Relaxed structures from a DFT study of Ta on Si's site at the C core of the basal 90° Shockley partial in SiC (P63mc)

They can include metastable forms and reference structures, such as a clean host or a free molecule. Learned potentials proposed many of the starting structures, and made any amorphous part.

The defect in the dipole's cell (C448Si447Ta, net moment 1 μB), relaxed in r2SCAN:
896
Lattice="19.5527 -20.1928 -1.5565 17.7566 20.1928 1.5522 0 0 12.3107" pbc="T T T"
C 8.896 -5.512 -0.066
C 17.579 -17.965 -0.014
Si 19.369 -17.34 -0.009
C 19.454 -15.448 -0.01
Si 15.938 -14.797 -0.011
Si 21.241 -14.82 -0.01
C 15.97 -12.907 -0.011
C 21.283 -12.918 -0.011
Si 14.205 -12.279 -0.012
Si 19.511 -12.286 -0.011
Si 24.849 -12.298 -0.016
C 14.206 -10.407 -0.013
C 19.521 -10.395 -0.011
C 24.863 -10.389 -0.012
Si 12.43 -9.798 -0.015
Si 17.742 -9.767 -0.011
Si 28.433 -9.753 -0.013
Si 23.082 -9.749 -0.011
C 12.415 -7.926 -0.021
C 17.722 -7.875 -0.011
C 23.076 -7.84 -0.009
C 28.443 -7.825 -0.008
Si 8.886 -7.361 -0.036
Si 14.175 -7.292 -0.014
Si 19.49 -7.24 -0.01
Si 24.858 -7.193 -0.008
Si 30.236 -7.202 -0.016
C 14.137 -5.419 -0.012
C 19.438 -5.351 -0.009
C 24.83 -5.282 -0.003
C 30.263 -5.285 -0.02
Si 10.655 -4.903 -0.028
Si 5.416 -4.812 -0.023
Si 15.878 -4.753 -0.009
Si 21.202 -4.705 -0.009
Si 32.084 -4.688 -0.011
Si 26.62 -4.615 0.031
C 10.679 -3.079 -0.032
C 5.503 -2.922 -0.018
C 15.78 -2.862 -0.002
C 21.087 -2.81 -0.012
C 32.166 -2.782 -0.016
Si 13.994 -2.265 -0.001
Si 3.8 -2.235 0.008
Si 19.267 -2.198 -0.007
Si 24.642 -2.114 0.012
Si 30.377 -2.107 -0.029
C 13.784 -0.374 0.024
C 19.055 -0.313 -0.004
C 36.014 -0.303 -0.006
C 26.565 -2.682 0.092
C 4.058 -0.339 0.063
Si 11.967 0.188 0.052
Si 5.931 0.256 0.092
Si 27.169 0.537 0.371
Ta 9.145 0.27 1.108
C 8.105 -3.022 1.363
Si 25.077 0.534 1.404
C 20.23 -17.978 1.533
Si 22.036 -17.357 1.538
C 22.117 -15.461 1.531
C 16.805 -15.433 1.527
Si 18.583 -14.808 1.528
Si 23.915 -14.841 1.527
C 13.325 -12.886 1.528
C 18.623 -12.912 1.527
C 23.952 -12.93 1.525
Si 16.856 -12.283 1.527
Si 22.176 -12.29 1.527
C 11.549 -10.416 1.525
C 16.861 -10.401 1.526
C 22.19 -10.39 1.528
C 27.539 -10.398 1.526
Si 9.773 -9.814 1.523
Si 15.085 -9.781 1.526
Si 20.407 -9.76 1.528
Si 25.759 -9.746 1.527
C 9.767 -7.95 1.511
C 15.066 -7.9 1.525
C 20.392 -7.86 1.529
C 25.762 -7.825 1.53
Si 11.533 -7.336 1.523
Si 16.825 -7.259 1.528
Si 22.167 -7.222 1.53
Si 27.55 -7.182 1.536
C 6.267 -5.453 1.513
C 11.515 -5.479 1.525
C 16.775 -5.375 1.53
C 22.12 -5.328 1.531
C 27.558 -5.264 1.547
Si 8.044 -4.879 1.454
Si 13.25 -4.802 1.526
Si 18.528 -4.727 1.53
Si 23.892 -4.673 1.533
Si 29.386 -4.653 1.533
C 2.899 -2.866 1.54
C 13.179 -2.92 1.536
C 18.414 -2.834 1.533
C 23.776 -2.779 1.535
C 29.456 -2.757 1.533
Si 6.408 -2.349 1.513
Si 11.407 -2.343 1.512
Si 16.611 -2.219 1.539
Si 21.938 -2.174 1.532
Si 33.12 -2.173 1.527
C 1.353 -0.314 1.55
C 21.692 -0.292 1.529
C 33.363 -0.28 1.5
Si 19.892 0.328 1.539
Si 35.164 0.337 1.524
Si 29.927 0.394 1.524
C 19.721 2.22 1.541
C 8.879 2.289 1.473
Si 5.17 2.81 1.548
Si 10.732 2.781 1.536
Si 16.145 2.818 1.545
Si 21.465 2.864 1.539
Si 31.857 2.892 1.544
C 5.244 4.709 1.54
C 10.682 4.682 1.537
C 16.061 4.71 1.543
C 21.393 4.749 1.545
C 31.92 4.777 1.543
Si 7.047 5.334 1.52
Si 12.466 5.322 1.542
Si 17.833 5.353 1.542
Si 28.424 5.455 1.548
C 7.073 7.249 1.532
C 12.442 7.233 1.542
C 17.795 7.249 1.543
C 23.116 7.281 1.547
C 28.425 7.318 1.542
Si 10.653 7.863 1.54
Si 16.01 7.868 1.543
Si 21.34 7.886 1.544
Si 26.649 7.912 1.548
C 10.658 9.779 1.543
C 16.006 9.764 1.544
C 21.328 9.764 1.543
C 26.643 9.772 1.538
Si 14.229 10.404 1.545
Si 19.558 10.396 1.543
Si 24.868 10.38 1.539
C 24.868 12.247 1.534
C 14.253 12.31 1.547
C 19.574 12.288 1.544
Si 16.043 12.93 1.547
Si 21.35 12.899 1.541
C 16.1 14.825 1.549
C 21.395 14.783 1.542
Si 17.896 15.451 1.549
Si 27.662 -2.091 1.607
C 11.137 -0.493 1.561
C 16.39 -0.334 1.556
Si 3.16 0.309 1.564
Si 14.563 0.276 1.579
C 3.349 2.201 1.552
C 14.372 2.172 1.55
C 30.082 2.287 1.558
C 24.909 2.386 1.551
Si 26.661 2.99 1.602
C 26.663 4.844 1.573
Si 23.144 5.402 1.551
C 18.01 17.348 1.555
Si 16.261 17.995 1.552
C 6.795 -0.499 1.728
C 28.156 -0.239 1.737
C 8.333 -0.617 2.681
Si 8.831 -2.415 2.946
Si 8.885 -7.347 3.045
C 8.884 -5.487 3.023
Si 24.683 -2.118 3.044
C 24.409 -0.236 3
C 30.821 -0.249 3.014
Si 22.553 0.36 3.048
Si 7.906 2.794 3.019
C 17.574 -17.964 3.065
Si 19.365 -17.34 3.069
C 19.451 -15.447 3.068
Si 15.948 -14.783 3.067
Si 21.238 -14.819 3.068
C 15.977 -12.9 3.067
C 21.281 -12.917 3.066
Si 14.208 -12.281 3.068
Si 19.509 -12.286 3.067
Si 24.85 -12.298 3.064
C 14.208 -10.409 3.066
C 19.52 -10.395 3.067
C 24.864 -10.389 3.066
Si 12.433 -9.802 3.064
Si 17.741 -9.768 3.066
Si 28.433 -9.752 3.068
Si 23.082 -9.75 3.067
C 12.421 -7.935 3.059
C 17.721 -7.876 3.067
C 23.076 -7.84 3.068
C 28.443 -7.824 3.075
Si 14.176 -7.291 3.063
Si 19.489 -7.241 3.068
Si 24.859 -7.194 3.069
Si 30.236 -7.202 3.077
C 14.138 -5.416 3.064
C 19.436 -5.352 3.07
C 24.833 -5.285 3.069
C 30.265 -5.286 3.085
Si 10.63 -4.852 3.05
Si 5.422 -4.81 3.061
Si 15.876 -4.75 3.069
Si 21.2 -4.707 3.069
Si 32.091 -4.695 3.074
Si 26.623 -4.617 3.076
C 10.594 -2.967 3.058
C 5.52 -2.922 3.063
C 15.772 -2.857 3.075
C 21.081 -2.815 3.07
C 32.186 -2.801 3.078
C 26.573 -2.686 3.078
Si 13.978 -2.255 3.079
Si 3.802 -2.241 3.075
Si 19.264 -2.199 3.072
Si 30.415 -2.111 3.07
C 13.687 -0.372 3.131
C 3.999 -0.341 3.1
C 19.045 -0.316 3.071
C 36.005 -0.301 3.074
Si 0.507 0.323 3.091
Si 5.797 0.261 3.147
Si 17.244 0.309 3.082
Si 32.565 0.36 3.052
C 11.642 2.112 3.086
C 6.061 2.155 3.076
C 17.065 2.202 3.08
C 22.352 2.247 3.08
C 32.71 2.254 3.076
C 27.525 2.376 3.148
Si 13.441 2.775 3.09
Si 18.82 2.842 3.077
Si 24.068 2.929 3.1
Si 34.484 2.87 3.076
Si 29.276 2.997 3.093
C 7.935 4.694 3.058
C 13.369 4.678 3.082
C 18.736 4.729 3.08
C 24.028 4.8 3.1
C 29.299 4.848 3.082
Si 9.751 5.299 3.075
Si 15.151 5.332 3.083
Si 20.497 5.373 3.082
Si 25.78 5.442 3.107
Si 31.069 5.433 3.081
C 9.755 7.223 3.08
C 15.119 7.238 3.083
C 20.46 7.262 3.082
C 25.768 7.308 3.09
Si 7.974 7.877 3.076
Si 13.332 7.863 3.084
Si 18.681 7.877 3.082
Si 23.992 7.901 3.085
Si 29.309 7.914 3.082
C 13.332 9.77 3.085
C 18.672 9.765 3.082
C 23.983 9.768 3.079
Si 11.553 10.424 3.083
Si 16.899 10.399 3.083
Si 22.212 10.39 3.08
C 11.57 12.347 3.086
C 16.921 12.298 3.084
C 22.22 12.272 3.079
Si 18.703 12.919 3.084
Si 23.995 12.868 3.072
Si 13.369 12.953 3.085
C 18.759 14.81 3.086
C 13.415 14.853 3.085
Si 20.546 15.431 3.083
Si 15.226 15.468 3.087
C 15.332 17.367 3.088
Si 18.919 17.982 3.094
Si 11.78 0.195 3.155
Si 27.875 0.564 3.443
Si 8.342 0.229 4.378
C 8.063 -3.033 4.522
Si 29.97 0.539 4.472
C 8.779 2.1 4.524
C 20.229 -17.977 4.607
Si 22.033 -17.355 4.612
C 22.115 -15.46 4.606
C 16.803 -15.436 4.606
Si 18.581 -14.809 4.607
Si 23.912 -14.84 4.603
C 13.322 -12.893 4.606
C 18.622 -12.913 4.606
C 23.95 -12.93 4.601
Si 16.856 -12.283 4.607
Si 22.175 -12.29 4.605
C 11.55 -10.416 4.603
C 16.86 -10.4 4.606
C 22.19 -10.39 4.606
C 27.539 -10.4 4.604
Si 9.774 -9.814 4.598
Si 15.085 -9.779 4.604
Si 20.408 -9.759 4.606
Si 25.76 -9.746 4.605
C 9.768 -7.952 4.584
C 15.065 -7.897 4.603
C 20.394 -7.859 4.606
C 25.761 -7.824 4.609
Si 11.532 -7.333 4.59
Si 16.825 -7.259 4.605
Si 22.17 -7.219 4.607
Si 27.545 -7.173 4.614
C 6.259 -5.465 4.596
C 11.514 -5.472 4.584
C 16.774 -5.374 4.607
C 22.127 -5.323 4.608
C 27.536 -5.24 4.626
Si 8.025 -4.885 4.567
Si 13.253 -4.806 4.602
Si 18.527 -4.727 4.608
Si 23.904 -4.666 4.607
Si 29.341 -4.601 4.61
C 2.901 -2.861 4.615
C 13.187 -2.925 4.611
C 18.413 -2.834 4.611
C 23.81 -2.764 4.598
C 29.339 -2.628 4.605
Si 11.42 -2.377 4.625
Si 6.39 -2.295 4.613
Si 16.612 -2.219 4.613
Si 21.95 -2.172 4.601
Si 33.131 -2.174 4.608
C 1.368 -0.315 4.636
C 16.402 -0.333 4.619
C 21.693 -0.292 4.578
C 33.363 -0.282 4.606
Si 14.587 0.282 4.63
Si 19.891 0.328 4.599
Si 35.162 0.337 4.616
Si 25.117 0.387 4.599
C 3.364 2.194 4.636
C 14.39 2.177 4.621
C 19.717 2.22 4.615
C 24.956 2.285 4.632
C 30.14 2.389 4.621
Si 10.675 2.687 4.605
Si 5.192 2.796 4.638
Si 16.155 2.822 4.619
Si 21.459 2.865 4.616
Si 31.891 2.935 4.617
C 10.649 4.624 4.614
C 5.249 4.701 4.624
C 16.067 4.712 4.62
C 21.39 4.75 4.62
C 26.661 4.831 4.649
C 31.94 4.806 4.618
Si 7.052 5.326 4.609
Si 12.448 5.297 4.618
Si 17.836 5.355 4.62
Si 23.137 5.415 4.627
Si 28.424 5.444 4.631
C 7.074 7.245 4.616
C 12.433 7.218 4.62
C 17.797 7.251 4.621
C 23.112 7.289 4.624
C 28.425 7.312 4.623
Si 10.651 7.863 4.619
Si 16.012 7.87 4.62
Si 21.337 7.89 4.621
Si 26.65 7.91 4.626
C 10.657 9.78 4.622
C 16.007 9.766 4.621
C 21.327 9.767 4.619
C 26.643 9.77 4.616
Si 14.23 10.406 4.622
Si 19.558 10.397 4.621
Si 24.869 10.381 4.617
C 14.253 12.314 4.624
C 19.575 12.289 4.622
C 24.869 12.252 4.611
Si 16.043 12.932 4.623
Si 21.351 12.901 4.619
C 16.1 14.826 4.625
C 21.398 14.785 4.62
Si 17.896 15.453 4.625
C 18.01 17.351 4.63
Si 16.258 17.996 4.629
Si 27.38 -2.063 4.674
C 6.585 -0.389 4.707
Si 3.188 0.302 4.662
Si 26.667 2.971 4.675
C 11.016 -0.545 4.829
C 26.893 -0.232 4.798
C 9.488 -0.562 5.55
Si 8.979 -2.398 5.988
C 17.578 -17.965 6.141
Si 19.367 -17.341 6.146
C 19.452 -15.448 6.145
Si 15.938 -14.797 6.144
Si 21.239 -14.82 6.145
C 15.97 -12.907 6.144
C 21.281 -12.918 6.144
Si 14.205 -12.279 6.143
Si 19.51 -12.286 6.144
Si 24.85 -12.301 6.139
C 14.206 -10.407 6.142
C 19.52 -10.395 6.144
C 24.864 -10.391 6.143
Si 12.43 -9.797 6.141
Si 17.742 -9.767 6.144
Si 23.083 -9.751 6.144
Si 28.434 -9.752 6.142
C 12.415 -7.925 6.136
C 17.723 -7.875 6.143
C 23.076 -7.841 6.146
C 28.444 -7.825 6.148
Si 8.887 -7.363 6.123
Si 14.174 -7.289 6.142
Si 19.491 -7.24 6.145
Si 24.858 -7.193 6.148
Si 30.237 -7.201 6.14
C 8.895 -5.517 6.099
C 14.135 -5.412 6.145
C 19.439 -5.351 6.146
C 30.263 -5.285 6.135
Si 10.65 -4.898 6.136
Si 5.412 -4.813 6.133
Si 15.878 -4.752 6.147
Si 21.203 -4.705 6.145
Si 32.084 -4.687 6.144
C 10.659 -3.066 6.146
C 5.492 -2.926 6.133
C 21.088 -2.81 6.143
C 32.167 -2.782 6.139
Si 19.268 -2.198 6.147
Si 30.377 -2.107 6.127
C 19.056 -0.313 6.149
C 24.232 -0.26 6.103
C 36.015 -0.303 6.148
C 30.644 -0.216 6.079
Si 22.488 0.351 6.128
Si 32.498 0.37 6.124
C 11.683 2.119 6.142
Si 7.944 2.738 6.112
C 7.951 4.659 6.138
C 24.83 -5.282 6.152
Si 26.62 -4.615 6.187
C 15.778 -2.861 6.153
C 26.565 -2.681 6.247
Si 13.993 -2.259 6.155
Si 3.793 -2.236 6.164
Si 24.642 -2.114 6.167
C 13.786 -0.37 6.176
C 4.047 -0.341 6.227
Si 11.99 0.222 6.214
Si 0.503 0.324 6.164
Si 17.242 0.309 6.16
C 6.09 2.151 6.192
C 17.064 2.203 6.16
C 22.342 2.246 6.151
C 32.698 2.255 6.155
C 27.513 2.353 6.227
Si 13.461 2.792 6.153
Si 18.821 2.84 6.157
Si 24.063 2.933 6.154
Si 29.267 2.945 6.175
Si 34.48 2.867 6.157
C 13.377 4.687 6.157
C 18.737 4.728 6.159
C 24.025 4.801 6.159
C 29.292 4.817 6.168
Si 9.755 5.289 6.151
Si 15.156 5.337 6.157
Si 20.497 5.372 6.16
Si 25.78 5.44 6.181
Si 31.062 5.422 6.159
C 9.756 7.218 6.156
C 15.121 7.24 6.159
C 20.461 7.261 6.16
C 25.767 7.307 6.167
Si 7.976 7.876 6.154
Si 13.332 7.861 6.157
Si 18.681 7.878 6.16
Si 23.992 7.901 6.163
Si 29.31 7.915 6.159
C 13.333 9.767 6.159
C 18.672 9.765 6.16
C 23.983 9.767 6.157
Si 11.556 10.419 6.161
Si 16.899 10.399 6.16
Si 22.211 10.389 6.158
C 11.576 12.336 6.164
C 16.921 12.299 6.162
C 22.218 12.269 6.157
Si 18.703 12.92 6.161
Si 23.992 12.862 6.152
Si 13.371 12.951 6.165
C 13.421 14.85 6.167
C 18.759 14.811 6.162
Si 20.546 15.433 6.161
Si 15.229 15.467 6.165
C 15.339 17.365 6.168
Si 18.921 17.982 6.171
Si 5.914 0.251 6.288
Si 27.169 0.537 6.526
Si 9.418 0.202 7.365
C 8.074 -3.033 7.527
Si 8.033 -4.883 7.616
Si 25.077 0.534 7.559
C 8.966 2.1 7.582
C 20.227 -17.978 7.688
Si 22.032 -17.357 7.691
C 22.114 -15.461 7.685
C 16.805 -15.434 7.682
Si 18.582 -14.808 7.683
Si 23.912 -14.842 7.679
C 13.326 -12.887 7.683
C 18.622 -12.912 7.683
C 23.95 -12.931 7.679
Si 16.856 -12.283 7.682
Si 22.175 -12.29 7.682
C 11.55 -10.418 7.681
C 16.861 -10.401 7.681
C 22.19 -10.39 7.683
C 27.54 -10.399 7.68
Si 9.774 -9.815 7.679
Si 15.085 -9.781 7.681
Si 20.407 -9.76 7.683
Si 25.76 -9.747 7.682
C 9.768 -7.953 7.667
C 15.067 -7.9 7.678
C 20.392 -7.86 7.684
C 25.763 -7.826 7.686
Si 11.533 -7.334 7.68
Si 16.826 -7.259 7.682
Si 22.167 -7.222 7.685
Si 27.55 -7.182 7.691
C 6.259 -5.459 7.67
C 11.514 -5.474 7.682
C 16.777 -5.375 7.684
C 22.12 -5.328 7.686
C 27.558 -5.264 7.703
Si 13.247 -4.795 7.682
Si 18.53 -4.727 7.685
Si 23.893 -4.673 7.689
Si 29.387 -4.653 7.688
C 2.891 -2.87 7.695
C 13.175 -2.904 7.693
C 18.418 -2.834 7.686
C 23.776 -2.779 7.69
C 29.457 -2.757 7.688
Si 6.375 -2.361 7.677
Si 11.403 -2.319 7.678
Si 16.617 -2.219 7.691
Si 21.939 -2.174 7.687
Si 33.121 -2.173 7.682
C 11.167 -0.428 7.739
C 1.344 -0.315 7.706
C 16.399 -0.333 7.706
C 21.691 -0.292 7.684
C 33.363 -0.281 7.655
Si 3.148 0.306 7.723
Si 14.581 0.281 7.728
Si 19.891 0.328 7.693
Si 35.164 0.336 7.678
Si 29.927 0.394 7.679
C 3.348 2.198 7.708
C 14.379 2.176 7.704
C 19.72 2.22 7.696
C 30.082 2.287 7.713
C 24.909 2.386 7.706
Si 5.175 2.804 7.705
Si 10.752 2.757 7.677
Si 16.15 2.82 7.7
Si 21.465 2.864 7.695
Si 31.857 2.892 7.699
C 5.243 4.706 7.696
C 10.685 4.662 7.691
C 16.064 4.712 7.698
C 21.392 4.749 7.7
C 26.663 4.844 7.729
C 31.92 4.777 7.698
Si 7.051 5.318 7.673
Si 12.466 5.316 7.697
Si 17.834 5.354 7.698
Si 23.144 5.402 7.706
Si 28.424 5.455 7.703
C 7.074 7.239 7.688
C 12.441 7.228 7.698
C 17.796 7.25 7.698
C 23.116 7.281 7.702
C 28.425 7.318 7.697
Si 10.653 7.859 7.696
Si 16.011 7.869 7.699
Si 21.34 7.886 7.699
Si 26.649 7.911 7.703
C 10.658 9.777 7.699
C 16.007 9.765 7.699
C 21.328 9.764 7.697
C 26.643 9.772 7.693
Si 14.23 10.403 7.7
Si 19.558 10.396 7.698
Si 24.867 10.379 7.695
C 24.867 12.247 7.689
C 14.253 12.31 7.702
C 19.573 12.287 7.699
Si 16.043 12.93 7.702
Si 21.349 12.898 7.697
C 16.1 14.825 7.704
C 21.392 14.781 7.697
Si 17.896 15.451 7.703
C 18.011 17.348 7.708
Si 16.261 17.995 7.706
Si 27.662 -2.091 7.763
Si 26.66 2.99 7.757
C 6.735 -0.521 7.899
C 28.157 -0.239 7.892
C 8.253 -0.525 8.595
Si 8.811 -2.353 9.07
Si 7.936 2.722 9.139
C 17.574 -17.964 9.221
Si 19.364 -17.34 9.225
C 19.45 -15.447 9.223
Si 15.948 -14.784 9.222
Si 21.237 -14.818 9.223
C 15.977 -12.9 9.222
C 21.28 -12.917 9.221
Si 14.208 -12.281 9.223
Si 19.509 -12.286 9.222
Si 24.85 -12.3 9.215
C 14.208 -10.41 9.221
C 19.52 -10.395 9.222
C 24.865 -10.39 9.221
Si 12.433 -9.802 9.218
Si 17.742 -9.768 9.222
Si 23.083 -9.75 9.222
Si 28.433 -9.753 9.222
C 12.422 -7.936 9.212
C 17.721 -7.876 9.222
C 23.076 -7.841 9.223
C 28.443 -7.825 9.23
Si 8.885 -7.349 9.2
Si 14.177 -7.292 9.215
Si 19.49 -7.241 9.223
Si 24.859 -7.195 9.224
Si 30.237 -7.202 9.232
C 8.882 -5.492 9.174
C 14.141 -5.417 9.214
C 19.437 -5.352 9.225
C 24.833 -5.285 9.225
C 30.265 -5.286 9.24
Si 5.412 -4.821 9.218
Si 10.621 -4.842 9.2
Si 15.88 -4.751 9.222
Si 21.2 -4.707 9.224
Si 32.091 -4.695 9.23
Si 26.623 -4.617 9.231
C 5.497 -2.942 9.225
C 10.577 -2.95 9.203
C 15.783 -2.859 9.227
C 21.081 -2.815 9.225
C 32.186 -2.801 9.234
C 26.572 -2.686 9.234
Si 13.996 -2.255 9.232
Si 3.788 -2.248 9.234
Si 19.265 -2.2 9.227
Si 24.682 -2.118 9.199
Si 30.415 -2.111 9.225
C 19.046 -0.316 9.226
C 36.002 -0.302 9.23
C 24.409 -0.236 9.156
C 30.821 -0.249 9.17
Si 0.502 0.323 9.248
Si 17.246 0.309 9.238
Si 22.552 0.36 9.203
Si 32.565 0.36 9.207
C 6.063 2.133 9.226
C 11.662 2.111 9.244
C 17.064 2.202 9.238
C 22.351 2.246 9.236
C 32.71 2.254 9.231
Si 13.449 2.779 9.246
Si 18.82 2.842 9.234
Si 34.484 2.87 9.231
Si 29.276 2.997 9.248
C 7.948 4.649 9.19
C 13.373 4.68 9.238
C 18.736 4.729 9.236
C 29.299 4.848 9.238
Si 9.755 5.283 9.224
Si 15.153 5.334 9.238
Si 20.497 5.372 9.238
Si 31.069 5.433 9.237
C 9.755 7.213 9.233
C 15.119 7.238 9.238
C 20.46 7.261 9.238
C 25.768 7.308 9.246
Si 7.976 7.875 9.227
Si 13.331 7.861 9.238
Si 18.681 7.877 9.237
Si 23.992 7.901 9.241
Si 29.31 7.913 9.237
C 13.332 9.769 9.239
C 18.671 9.765 9.237
C 23.982 9.767 9.234
Si 11.554 10.423 9.238
Si 16.898 10.399 9.238
Si 22.211 10.389 9.236
C 11.57 12.347 9.241
C 16.92 12.297 9.24
C 22.218 12.269 9.235
Si 18.701 12.918 9.239
Si 23.992 12.865 9.228
Si 13.369 12.953 9.24
C 18.756 14.808 9.241
C 13.415 14.853 9.241
Si 20.542 15.428 9.239
Si 15.226 15.468 9.242
C 15.333 17.366 9.243
Si 18.914 17.98 9.249
C 13.727 -0.372 9.279
C 3.973 -0.348 9.264
Si 5.766 0.239 9.296
Si 11.863 0.2 9.32
C 27.525 2.375 9.303
Si 24.068 2.928 9.256
C 24.028 4.8 9.256
Si 25.78 5.442 9.262
Si 27.875 0.564 9.598
Si 8.352 0.191 10.409
C 8.051 -3.031 10.645
Si 29.97 0.539 10.628
C 9.768 -7.953 10.738
Si 11.533 -7.333 10.741
C 11.517 -5.472 10.73
Si 8.021 -4.883 10.708
C 21.692 -0.293 10.734
C 8.786 2.084 10.682
Si 7.052 5.32 10.74
C 20.229 -17.976 10.762
Si 22.033 -17.354 10.766
C 22.116 -15.459 10.76
C 16.803 -15.436 10.761
Si 18.582 -14.809 10.763
Si 23.914 -14.84 10.754
C 13.322 -12.893 10.762
C 18.622 -12.913 10.762
C 23.951 -12.93 10.755
Si 16.856 -12.283 10.762
Si 22.176 -12.29 10.759
C 11.55 -10.417 10.757
C 16.861 -10.4 10.761
C 22.19 -10.39 10.761
C 27.538 -10.4 10.757
Si 9.774 -9.815 10.753
Si 15.085 -9.78 10.759
Si 20.408 -9.759 10.761
Si 25.759 -9.746 10.76
C 15.065 -7.898 10.757
C 20.393 -7.859 10.762
C 25.761 -7.824 10.764
Si 16.826 -7.259 10.76
Si 22.17 -7.219 10.762
Si 27.545 -7.173 10.769
C 6.257 -5.47 10.751
C 16.776 -5.375 10.762
C 22.126 -5.323 10.763
C 27.536 -5.24 10.781
Si 13.26 -4.813 10.753
Si 18.528 -4.727 10.764
Si 23.904 -4.666 10.762
Si 29.341 -4.602 10.765
C 2.897 -2.864 10.776
C 13.208 -2.939 10.757
C 18.415 -2.835 10.766
C 23.81 -2.764 10.754
C 29.339 -2.629 10.761
Si 11.45 -2.389 10.756
Si 6.382 -2.308 10.759
Si 16.615 -2.221 10.77
Si 21.95 -2.172 10.757
Si 33.131 -2.174 10.764
Si 27.38 -2.063 10.829
C 6.606 -0.412 10.834
C 1.36 -0.315 10.795
C 16.408 -0.334 10.777
C 33.363 -0.282 10.762
Si 3.176 0.303 10.816
Si 14.596 0.28 10.793
Si 19.89 0.327 10.756
Si 35.161 0.337 10.773
Si 25.117 0.387 10.755
C 3.359 2.194 10.787
C 14.386 2.175 10.783
C 19.716 2.219 10.771
C 24.956 2.284 10.787
C 30.14 2.389 10.777
Si 10.676 2.681 10.756
Si 5.188 2.792 10.778
Si 16.153 2.821 10.778
Si 21.458 2.864 10.772
Si 31.891 2.935 10.773
Si 26.667 2.971 10.831
C 10.648 4.62 10.77
C 5.249 4.697 10.772
C 16.066 4.711 10.776
C 21.39 4.75 10.776
C 26.661 4.831 10.804
C 31.94 4.806 10.774
Si 12.447 5.295 10.773
Si 17.835 5.354 10.776
Si 23.137 5.415 10.782
Si 28.424 5.444 10.786
C 7.074 7.24 10.759
C 12.433 7.216 10.775
C 17.796 7.25 10.776
C 23.112 7.289 10.779
C 28.425 7.311 10.778
Si 10.651 7.861 10.771
Si 16.011 7.869 10.776
Si 21.337 7.889 10.777
Si 26.65 7.91 10.781
C 10.657 9.778 10.775
C 16.006 9.765 10.777
C 21.326 9.766 10.775
C 26.643 9.769 10.771
Si 14.23 10.406 10.777
Si 19.556 10.396 10.776
Si 24.868 10.38 10.772
C 24.868 12.25 10.766
C 14.253 12.313 10.779
C 19.572 12.286 10.777
Si 16.042 12.931 10.779
Si 21.347 12.896 10.775
C 16.099 14.826 10.78
C 21.39 14.778 10.775
Si 17.895 15.452 10.781
C 18.008 17.35 10.787
Si 16.256 17.995 10.785
C 11.104 -0.564 10.91
C 26.893 -0.232 10.954
C 9.584 -0.631 11.458
Si 9.009 -2.398 12.084
C 30.644 -0.216 12.235
Si 7.908 2.788 12.243
C 24.232 -0.26 12.258
Si 0.502 0.324 12.322
Si 17.239 0.308 12.32
Si 22.488 0.351 12.284
Si 32.498 0.371 12.28
C 11.648 2.102 12.311
C 6.079 2.155 12.336
C 17.062 2.201 12.318
C 22.343 2.246 12.306
C 32.698 2.255 12.31
Si 13.445 2.781 12.315
Si 18.82 2.839 12.314
Si 24.063 2.933 12.309
Si 29.267 2.945 12.331
Si 34.48 2.867 12.313
C 7.94 4.691 12.276
C 13.37 4.68 12.314
C 18.736 4.727 12.315
C 24.025 4.801 12.314
C 29.292 4.817 12.324
Si 9.754 5.297 12.301
Si 15.152 5.333 12.313
Si 20.497 5.371 12.316
Si 25.78 5.44 12.336
Si 31.062 5.422 12.315
C 9.756 7.222 12.31
C 15.119 7.237 12.314
C 20.46 7.261 12.316
C 25.767 7.306 12.322
Si 7.975 7.875 12.304
Si 13.332 7.862 12.312
Si 18.68 7.877 12.316
Si 23.992 7.9 12.318
Si 29.31 7.915 12.314
C 13.333 9.767 12.314
C 18.671 9.764 12.316
C 23.983 9.767 12.312
Si 11.556 10.419 12.315
Si 16.898 10.399 12.316
Si 22.21 10.388 12.313
C 11.576 12.336 12.319
C 16.92 12.298 12.318
C 22.217 12.267 12.312
Si 18.702 12.919 12.317
Si 23.991 12.86 12.307
Si 13.371 12.95 12.32
C 13.421 14.849 12.323
C 18.757 14.81 12.319
Si 20.544 15.431 12.318
Si 15.228 15.467 12.321
C 15.339 17.365 12.324
Si 18.918 17.981 12.329
C 27.513 2.353 12.382
